Calculated properties

* GaMe3 adsorbed on a free monolayer of MoS2, with one top S in 16 missing, associative (non-dissociative) adsorption at 0.72 nm⁻²: HSE06-D3//r2SCAN+rVV10 (remark: not checked against measurements) adsorption energy (negative if bound) -0.82 eV
* clean (110) surface of molybdenum, Si atom (in C4H12NSi; bonded to N and 2 C, and to 2 Mo of the surface) of reacted SiMe3(NMe2) (split into C4H12NSi (on Mo) and CH3 (on Mo)), at a coverage of 0.89/nm²: r2SCAN+rVV10 (remark: other products may be lower) bond length Si-N 1.84 Å, shortest bond length Si-C 1.90 Å, longest bond length Si-C 1.91 Å, shortest bond length Si-Mo (to the surface) 2.69 Å, longest bond length Si-Mo (to the surface) 2.77 Å, height above the adsorbate-free surface's top heavy atom 2.2 Å
* Co(CO)(NO)⁺ + PH$_3$ + 2e⁻ channel in electron ionization of gas-phase Co(CO)(NO)(PH$_3$): r2SCAN-D4//ωB97X-D3(BJ) (remark: not checked against measurements) thermochemical threshold energy at 0 K 9.25 eV
* Y-doped layered hexagonal Al$_{0.75}$Sc$_{0.25}$N (8.33% of cation sites, layers held flat), Al$_{32}$Sc$_{12}$Y$_4$N$_{48}$ SQS supercell, one configuration, coherent with wurtzite (0001) at +2% biaxial strain: r2SCAN+rVV10 effective coordination number of Al 3.9, mean bond length of Al 1.912 Å, effective coordination number of Y 4.7, mean bond length of Y 2.187 Å, effective coordination number of Sc 4.5, mean bond length of Sc 2.078 Å
* ruthenium (No. 194), diffusion of interstitial Cl, fastest diffusion direction, nearly isotropic, p(Cl$_2$) = 1 bar, assuming a dilute solution and no compound formation: r2SCAN + harmonic transition-state theory (remark: not checked against measurements; the small cell strains the interstitial, raising its energy; the small cell strains the saddle, raising its energy) log10 of the permeability in atoms/(m s) (100 °C) -87.0, log10 of the permeability in atoms/(m s) (400 °C) -40.5, log10 of the permeability in atoms/(m s) (800 °C) -18.8
* gas-phase reaction Sn(SiH3)Cl3 → Sn(SiH3)Cl2 + Cl: a collision-limit estimate on ωB97M-V//PBE0-D3(BJ) (remark: not checked against measurements) log10 of an upper bound on the high-pressure rate constant in s⁻¹ (200 °C) -22.5, log10 of an upper bound on the high-pressure rate constant in s⁻¹ (300 °C) -15.5, log10 of an upper bound on the high-pressure rate constant in s⁻¹ (400 °C) -10.6
* clean, distorted cubic TaN(100) surface, Cl atom (bonded to Ta of the surface; Cl-surface Ta 2.35 Å) of reacted Cl2 (split into 2 × Cl (on Ta)), at a coverage of 0.65/nm²: RPBE ΔSCF on r2SCAN+rVV10 geometries (remark: not checked against measurements; the thin slab distorts; the surface is metastable, as it has a lower form; the slab is probably too thin, so it may be 0.4 eV off; other products may be lower) core-level Cl 2p3/2 binding-energy shift (relative to Cl bonded to Cl in gaseous Cl2, after adding the adsorbate-free surface's work function) -5.59 eV
* the reaction MoO(NH)Cl2* → MoONCl2* + H* on Mo/N-terminated β-Mo2N(001): r2SCAN+rVV10//rev-vdW-DF2 (remark: the same calculation in rev-vdW-DF2 missed its lab check) activation barrier from the adsorbed reactant 1.22 eV
* clean TiN (100) facet, reaction HfCl4 → HfCl3* + Cl* at a full inhibitor layer of trimethoxy(propyl)silane (bound by Si(nPr)(OMe)3 → SiC5H13O2* + CH3O*; 1.7 per nm²), slab cell with a surface area of 1.78 nm²: optB88-vdW//r2SCAN+rVV10 (remark: not checked against measurements; from a constrained structure, not a true saddle) transition-state energy (relative to the separated reactants) -1.48 eV, shift of the transition-state energy by the inhibitor (inhibited less uninhibited surface, each at its best site) 0.36 eV
* a-In-Zn-O (cation ratio In:Zn = 1:1), O atom (bonded to 2 In and 2 Zn; 3.27 Å from the defect) (the lower in coupling of 2 such) at an O vacancy holding one H (charge +1; as H on metal; the missing O was bonded to 3 In and 1 Zn; nearest metals In at 2.0 Å, In at 2.3 Å, In at 2.5 Å, Zn at 2.6 Å and Zn at 2.6 Å): r²SCAN (remark: such values missed their lab check; a learned potential made the glass; the sign means little, as η is near 1) quadrupole coupling C_Q of ¹⁷O 1.77 MHz, field-gradient asymmetry η 0.97
* aqueous equilibrium [Al(C2H7O7P2)(H2O)4]²⁺ + H2O ⇌ [Al(C2H6O7P2)(H2O)5]⁺ + H⁺, ligand, in any protonation state: 1-hydroxyethane-1,1-diphosphonate: r2SCAN-D4/SMD//B3LYP-D4 with no outer waters and a literature proton hydration energy (remark: the same calculation in ωB97M-V/SMD missed its lab check; the method's mean absolute error on like measurements is 4.0 log units) pKa at 25 °C -4.4
* HF adsorbed on chlorinated α-Al2O3(0001), with 5.1 terminal Cl and 5.1 bridging OH per nm², associative (non-dissociative) adsorption at 0.73 nm⁻²: r2SCAN+rVV10 deformation energy of the surface 0.19 eV, deformation energy of the adsorbate 0.02 eV, interaction energy of the deformed adsorbate and surface -0.73 eV, nonlocal dispersion term of the adsorption energy -0.11 eV, zero-point energy change on adsorption 0.07 eV, highest harmonic wavenumber of the adsorbate 3453 cm-1
* isolated slab with 6 metal-atom layers built from bulk P21/c Hf$_{0.5}$Zr$_{0.5}$O$_2$ in the ($\bar{1}$11) orientation, alternating Hf/Zr atomic layers, clean surfaces: r2SCAN+rVV10 (remark: not checked against measurements) effective coordination number in cation layer 1 (counted from the surface, mean of both faces) 5.8, effective coordination number in cation layer 2 (counted from the surface, mean of both faces) 6.8, effective coordination number in cation layer 3 (counted from the surface, mean of both faces) 6.7
* gas-phase dissociative electron attachment e⁻ + AlMeI2 → AlMeI + I⁻: r2SCAN-D4//ωB97X-D3(BJ) (remark: not checked against measurements) thermochemical threshold energy at 0 K 0.46 eV
* ScI* + H* → Sc* + HI* on Al$_3$Sc(111) (mixed Al/Sc termination): rev-vdW-DF2 (remark: this method puts whole depositions too far uphill) reaction energy (each species adsorbed separately) 2.66 eV
* vacuum-separated ZrO$_2$ (010) slab containing 6 cation planes and constructed from the non-centrosymmetric orthorhombic structure (space group Pca2_1), c as the polar axis, 1 surface oxygen exchanged one-for-one for NH on each side per 27 Å² cell: LDA on r2SCAN+rVV10 geometries (remark: not checked against measurements; sensitive to the arrangement of H) magnitude of the difference between its faces' vacuum levels 0.00 eV
* a-Ga-Zn-O (cation ratio Ga:Zn = 5:1), O atom (of those within 4 Å) whose 1s level changes most at an O vacancy holding one H (charge +1): HSE06 on r2SCAN geometries (remark: such values missed their lab check; a learned potential made the glass; some sites include a lasting rearrangement of the glass) size of the quadrupole coupling C_Q of ¹⁷O (mean over 6 sites) 5.18 MHz, size of the quadrupole coupling C_Q of ¹⁷O (lowest of 6 sites) 4.05 MHz, size of the quadrupole coupling C_Q of ¹⁷O (highest of 6 sites) 6.13 MHz, scatter (1σ) of the size of the quadrupole coupling C_Q of ¹⁷O (over 6 sites) 0.68 MHz
* Si–N bond-breaking step in wet etching of silicon nitride by aqueous H$_3$PO$_4$ (SiF-NH at one corner of a Si$_4$(NH)$_6$ cage cluster, H at the others), associative pathway, 3 additional explicit waters, etchant concentration 1 mol/L: PBE0-D3(BJ)/SMD//B3LYP-D4 (remark: this method missed its lab check; ωB97M-V's Si-N barriers are far below those from measured etch rates) Gibbs energy barrier at 25 °C (largest rise from the reactants or any minimum reached first) 27.9 kJ/mol, log10 of the Eyring rate per bond in s⁻¹ (25 °C, 1 mol/L of etchant) 7.9
* Si at the coincidence interface of Ir(111) with two sheets of graphene, one solute atom per 0.83 nm², matched at 13:16 surface cells, rotated by 13.9°, graphene strained by -0.5% and -0.5%: r2SCAN+rVV10 (remark: not checked against measurements; an idealized interface, with no sites tried inside the graphene) segregation energy from a substitutional site in bulk Ir (negative if bound) (most stable site) -0.88 eV
* amorphous 10:1:1 indium-gallium-zinc oxide, In atom (bonded to 5 O at 2.05 to 2.23 Å), no defects, quench #2: r2SCAN with semicore states (remark: such values missed their lab check, which had only other elements; a learned potential made the glass) quadrupole coupling C_Q of ¹¹⁵In 297 MHz
* Pb$_2$Ag$_5$O$_6$ (No. 162), cell and coordinates from the r²SCAN meta-GGA: r2SCAN + spin-orbit coupling + Boltzmann transport with a constant mean free path (remark: not checked against measurements) transverse orbital magnetoresistance Δρ/ρ (averaged over three axes, with field times mean free path at 100 T nm) 0.14 %, transverse orbital magnetoresistance Δρ/ρ (averaged over three axes, with field times mean free path at 1000 T nm) 10 %, longitudinal orbital magnetoresistance Δρ/ρ (averaged over three axes, with field times mean free path at 100 T nm) 0.008 %, longitudinal orbital magnetoresistance Δρ/ρ (averaged over three axes, with field times mean free path at 1000 T nm) 0.40 %
* bare Cu(111), reaction Hf(NO3)4 → HfN4O12* (with its ring open) at a full inhibitor layer of aniline (bound by aniline → C6H6N* + ½ H2; 5.4 per nm²), less one molecule per cell,, 1.48 nm² cell, gas at 10 Pa: transition-state theory on r2SCAN+rVV10 (remark: not checked against measurements; from a constrained structure, not a true saddle; the product can fall back, so it assumes a further step that takes 1 s; the top may be a constrained point on the way into the layer; with estimated vibrations) log10 of the net rate per site in s⁻¹, ignoring competing reactions (150 °C) -12.5, log10 of the net rate per site in s⁻¹, ignoring competing reactions (250 °C) -10.3, log10 of the net rate per site in s⁻¹, ignoring competing reactions (350 °C) -10.1
* gas-phase reaction Al(CH3CH(CH2)CH3)Cl2 → AlCl2 + CH3CH(CH2)CH3: a collision-limit estimate on ωB97M-V//PBE0-D3(BJ) with Lindemann falloff (remark: not checked against measurements) log10 of an upper bound on the rate constant in s⁻¹ (300 °C, in 100 Pa of N2) -11.8
* hydroxylated anatase TiO$_2$(001) at 4.7 terminal OH per 100 Å² after adsorbing 6.2 HF per 100 Å², removal of one surface atom as TiF4(g), A = 1.28 nm² per surface cell: rev-vdW-DF2//r2SCAN+rVV10 (remark: not checked against measurements; a rebuilt layer, which a real surface needn't reach; an upper bound) removal energy (at the easiest site found, with any ligands taken from the surface) 3.05 eV